Computed values

compound, symmetry, case, functional, valence band maximum below the vacuum level [eV]
aragonite CaCO3, -, "(001) facet, 4.0-Å-thick slab", PBEsol, 5.49
GeSbTe, Pnna, "sheet, 1 layer", rev-vdW-DF2, 5.00